DFT results

RPBE gives host Zn-O bond close to the interface of an amorphous HfO₂ film on amorphous In₃GaZn₂O₈ (0.9 Å into the amorphous HfO2 from interface 1, total charge 0, reaction: among the atoms of Zn-O + HF, a step that breaks O-H and Hf-O and forms Zn-O, O-Hf and O-H) (remark: one path at one site in one model; not checked against measurements) an energy difference between final and initial states, E_f − Ei of -0.52 eV.

r2SCAN on HSE06 geometries predicts that a V_{Si}-P_{Si} pair in zinc blende Si₀.₅Ge₀.₅ (an ordered alloy, charge 0, spin 1/2, about C1 symmetry, nucleus: Si with 4 Ge at 2.39 to 2.42 Å, 5.91 Å from the atom with the most spin) (remark: the ground state is unsure; the isotropic part lacks core polarization) has an isotropic ²⁹Si hyperfine parameter A_iso of -18.9 MHz and a ²⁹Si anisotropic HFCC A_aniso (A∥ = A_iso + 2A_aniso) of -4.16 MHz.

rev-vdW-DF2 predicts that the band of the bend of NH bonded to two Si (mixed with the Si-N stretch of NH2 bonded to Si; the 3rd highest in wavenumber of 3 such; one mode per cell) at the reacting site after the step N-H* + SiMe2(NMe2)2 → N-SiMe2(NMe2)* + HNMe2 on β-Si₃N₄(0001) covered with NH₂ (6.0 nm⁻²) and NH (6.0 nm⁻²) (cell area 1.5 nm²) (remark: such values missed their lab check in r2SCAN+rVV10; the product may have lower forms) has a band position (harmonic approximation) of 871 cm-1.

r2SCAN+rVV10//rev-vdW-DF2 predicts that CCHCC(C)O* → CCHC* + CCO* on Ir(211) (remark: the same calculation in rev-vdW-DF2 missed its lab check) has an intrinsic activation energy of the surface step, from the adsorbed reactant of 0.98 eV.

RPBE//r2SCAN+rVV10 predicts that the reaction Al(CH3)2* + F* + CH4(g) → Al(CH3)3* + HF(g) at a top Al atom (originally bonded to 3 F and 3 O) on fluorinated alpha-Al₂O₃(0001), 10.2 F/nm² (rebuilt surface, 1.37 nm² simulation cell) (remark: not checked against measurements; a state may be metastable; the starting site has a lower form; the surface has many rebuilt forms, and lower ones may exist) has a ΔE_uptake of the ligand of 2.10 eV.

DFT-PBEsol gives an O vacancy in a stack of amorphous Al2O3 between Pt(111) electrodes (2.3 Å from the electrode's outer plane at interface 1, at a site bonded to 2 Al + 1 Pt, 9.9×10¹³ per cm²) (remark: one site in one model; only metastable here) a number of electrons donated to the metal gate by the defect, Bader partitioning of 1.05.

r2SCAN-D4//ωB97X-D3(BJ) predicts that the gas-phase dissociative ionization e⁻ + AlH(iBu) → Al(iBu) + H⁺ + 2 e⁻ (remark: not checked against measurements) has a 0 K thermochemical threshold energy of 15.89 eV.

transition-state theory on HSE06-D3(BJ)//r2SCAN+rVV10 gives (benzene)(1,3-cyclohexadiene)ruthenium adsorbed on Si(100)-(2×1) with H-Si-Si-H surface dimers (one H per dimer atom) (1.18 nm² supercell) (remark: not checked against measurements) an activation energy of non-dissociative desorption at 250 °C (Arrhenius) of 0.60 eV, a lg(k_des/s⁻¹), molecular desorption, T = 150 °C of 10.1, a lg(k_des/s⁻¹), molecular desorption, T = 250 °C of 11.5, a lg(k_des/s⁻¹), molecular desorption, T = 350 °C of 12.4 and a lg(k_des/s⁻¹), molecular desorption, T = 450 °C of 13.0.

rev-vdW-DF2 gives the reaction CH3N(CH)CH2CH2N(CH3)CH3* → CH3N(C)CH2CH2N(CH3)CH3* + H* on Al/Ni-terminated NiAl(110) a TS C···H distance (bond cleavage) of 1.47 Å, a ν_imag of the transition state (magnitude, slab frozen) of 604 cm-1, a q_ads(TS), net Bader charge of -0.92 e and a ZPE correction to the forward barrier of -0.13 eV.

LAK ΔSCF on r2SCAN geometries predicts that an O atom (neighbours Ga at 1.82 Å (which has 4 O), Zn at 1.95 Å (4 O), Ga at 1.96 Å (3 O); 3.04 Å from the defect) at an O vacancy (charge 0; the missing O was bonded to 1 In and 2 Ga; nearest metals Ga at 1.5 Å, In at 1.7 Å, Ga at 2.5 Å, Zn at 3.3 Å and In at 3.4 Å) in amorphous InGaZnO4 of low density (5.53 g/cm³) (remark: not checked against measurements; a learned potential made the glass) has an O 1s core-level shift (CLS) from the mean O binding energy in the pristine film of -0.16 eV.

HSE06-D3(BJ)//r2SCAN+rVV10 predicts that the reaction Mg(NMe2)* + F* → Mg vacancy + MgF(NMe2)(g) at a top Mg atom (originally bonded to 5 F) on MgF₂ surface with (110) orientation (1.58 nm² surface cell) (remark: not checked against measurements) has a desorption energy of the etching product of 4.94 eV.

rev-vdW-DF2//r2SCAN+rVV10 predicts that the reaction N-H* + MoO2Br2 → N-MoO2Br* + HBr on AlN(0001) fully covered by NH₂ and NH₃ in a 3:1 ratio, one per top Al site (1.00 nm² supercell) (remark: r2SCAN+rVV10 missed its lab check on barriers; the polar slab has an unscreened field) has a transition-state energy referenced to the reactants at infinite separation of -0.06 eV.

HSE06 on r2SCAN geometries gives an O atom (bonded to 2 In and 2 Zn; 2.75 Å from the defect) at interstitial H (charge -1; as a hydroxyl; nearest metals Zn at 2.5 Å, In at 2.6 Å, Ga at 2.6 Å, Zn at 2.6 Å and Zn at 2.7 Å) in amorphous 2:1:2 indium-gallium-zinc oxide (remark: such values missed their lab check; a learned potential made the glass; it may ionize in a larger cell; metals trap two of the electrons, and in HSE06 such forms are almost never as stable as charge +1) a ¹⁷O quadrupole coupling constant (C_Q) of 2.32 MHz.

HSE06 on r2SCAN geometries predicts that a Zn atom (bonded to 4 O; 3.34 Å from the defect) at an O vacancy holding two H (charge 0; as two H on metals; the missing O was bonded to 1 In, 1 Ga and 2 Zn; nearest metals In at 1.9 Å, Zn at 2.4 Å, Zn at 2.4 Å, Ga at 2.7 Å and Zn at 3.4 Å) in amorphous 1:1:2 indium-gallium-zinc oxide (remark: such values missed their lab check; a learned potential made the glass; includes a lasting rearrangement of the glass) has a ⁶⁷Zn NMR quadrupolar coupling parameter C_Q of -21.1 MHz.

r2SCAN+rVV10 predicts that a surface Cu atom (bonded to 9 Cu, and to Si of the adsorbate; level with the adsorbate-free surface's top heavy atom) beside reacted SiCl4 (split into Cl3Si (on Cu) and Cl (on Cu)) on bare Cu(111) (coverage 1.14 per nm²) (remark: other products may be lower) has a minimum bond distance r_min(Cu–Cu) of 2.46 Å, a longest Cu–Cu bond length of 2.54 Å and an interatomic distance of the Cu-Si bond (substrate to adsorbate) of 2.22 Å.

optB88-vdW//r2SCAN+rVV10 predicts that the reaction O-H* + HfCl4 → O-HfCl3* + HCl at a full inhibitor layer of 1,3-diisopropylimidazol-2-ylidene (bound by IiPr + H* → C9H17N2*; 0.7 per nm²) on amorphous SiO₂ with 4.1 OH/nm² (1.45 nm² supercell) (remark: not checked against measurements; one patch of a glass that a learned potential made; the slab has a lower form) has a transition-state energy referenced to the reactants at infinite separation of -1.28 eV, a surface reaction barrier starting from the adsorbed state of 1.08 eV, a ΔETS, inhibited minus uninhibited surface, each at its best site of -0.59 eV, a reaction energy with the products still adsorbed, referenced to the separated reactants of -2.19 eV and a reaction energy from the separated reactants to the separated products of -1.78 eV.

r2SCAN + Landauer transport predicts that the C-doped (11-24)[1-100] symmetric tilt grain boundary in hcp Ru (interstitial solute, areal density 1.55 nm⁻²) (remark: this method missed its lab check on pure metals' clean boundaries; may not be converged) has a ΔγGB (specific resistance change from the clean GB) of -0.095 fΩ m², an area-specific resistance of 0.648 fΩ m², an average electron reflection coefficient of 53.3 % and a Landauer conductance per unit area of 0.8225 ×10¹⁵ S/m².

ωB97M-V//PBE0-D3(BJ) gives the gas-phase reaction Hf(OSiMe3)4 → Hf(OSiMe3)3 + OSiMe3 (remark: not checked against measurements) a BDE at 298 K of 584.0 kJ mol⁻¹, a Gibbs energy change on reaction at 298 K and 1 bar of 520 kJ mol⁻¹, a Gibbs energy change on reaction at 500 K and 1 bar of 473 kJ mol⁻¹ and a Gibbs energy change on reaction at 700 K and 1 bar of 428 kJ mol⁻¹.

HSE06 on r2SCAN geometries predicts that a Ga atom (neighbours O at 1.86, 1.87, 1.87 and 1.89 Å; H at 1.95 Å; nearest metal Ga at 2.72 Å; 1.95 Å from the defect) at an O vacancy holding two H (charge +1; as two H on metals; the missing O was bonded to 2 Ga and 2 Zn; nearest metals Ga at 2.2 Å, Zn at 2.4 Å, Ga at 2.4 Å, Zn at 2.6 Å and Ga at 3.6 Å) in amorphous Ga-Zn oxide (Ga:Zn = 2:1) (remark: a learned potential made the glass; this form is never the stable one in HSE06) has a s-orbital spin population in the atom's PAW sphere of -0.010 electrons, an on-site p spin magnetisation within the PAW radius of -0.006 electrons and a d spin density integrated over the atom's PAW sphere of 0.015 electrons.

transition-state theory on PBE0-D3(BJ) predicts that the gas-phase reaction Mo(acac)3 + H2 → MoH(acac)2 + Hacac (acac: acetylacetonato) (remark: not checked against measurements; the saddle lies below the separated products; oxidative addition wasn't searched) has a log10 k_eff (s⁻¹) per molecule at 100 Pa co-reactant pressure and 200 °C of -9.1, a log10 k_eff (s⁻¹) per molecule at 100 Pa co-reactant pressure and 300 °C of -6.8 and a log10 k_eff (s⁻¹) per molecule at 100 Pa co-reactant pressure and 400 °C of -5.1.

ωB97M-V/SMD//B3LYP-D4 predicts that the aqueous cleavage of the Si-O bond of Si(OH)3-OGe(OH)3 (a cluster model of SiGe's oxide) by water (helped by H3PO4) (3 additional explicit water molecules, 1 M etchant, associative mechanism) (remark: this method missed its lab check) has a gas-phase electronic contribution to the activation free energy at 25 °C of -48.6 kJ mol⁻¹, a solvation part of ΔG_act (continuum model, T = 25 °C) of 42.4 kJ mol⁻¹, a ΔZPE term of the free-energy barrier ΔG‡ at 25 °C of 15.5 kJ mol⁻¹, a thermal enthalpy contribution to the Gibbs free energy of activation at 25 °C of -6.6 kJ mol⁻¹ and a −TΔS‡ at 25 °C of 72.2 kJ mol⁻¹.

r2SCAN+rVV10 predicts that a shorted capacitor of polar (Pca21) Hf0.5Zr0.5O2 (001) between W(110) electrodes (8 cation planes thick, ordered alloy, bcc W strained to fit the film, abrupt single-domain model, polarization counted from cubic fluorite, with W in place of all the outermost cations and 1 O added for each outermost cation at its top interface, polarized away from the top interface, planes counted from the interface that the polarization points away from) (remark: not checked against measurements; the film became distorted at an interface) has a Fermi-level density of states of cation layer 1 of 0.74 per eV per cation, a Fermi-level density of states of cation layer 2 of 0.015 per eV per cation, a Fermi-level density of states of cation layer 3 of 0.0010 per eV per cation, a Fermi-level density of states of cation layer 4 of 6.9e-05 per eV per cation, a Fermi-level density of states of cation layer 5 of 5.3e-05 per eV per cation and a Fermi-level density of states of cation layer 6 of 0.00060 per eV per cation.

DFT-PBEsol predicts that diffusion of C along the fcc Rh Σ5 (210)[001] symmetric tilt GB (remark: the same calculation in r2SCAN missed its lab check) has a relative energy of substitutional C, referenced to the most stable C state there of 1.40 eV and a relative energy of interstitial C, referenced to the most stable C state there of 0.00 eV.

LDA on r2SCAN+rVV10 geometries gives an isolated slab with 6 metal-atom layers built from bulk antipolar Pbca HfO₂ in the (100) orientation (clean slab, indexed to a 10.0 × 5.2 × 5.0 Å bulk cell) (remark: not checked against measurements) a γ_surf (mean of both faces) of 2.17 J/m2, a total energy relative to the bulk m-phase (P21/c) of 622.0 meV per cation, a bulk energy of the parent phase with respect to monoclinic P21/c bulk of 28.9 meV per cation and a size of the vacuum-level shift from one face to the other of 0.00 eV.